Computed values

compound & symmetry & method & remark & E_f [eV/atom] \\
\hline
ordered AlP0.25As0.75 & Amm2 & WC & doubtful: it includes the strain energy of another functional's geometry & -0.5 \\
HfGa2F8 & C2/m & DFT-r2SCAN & - & -3.2 \\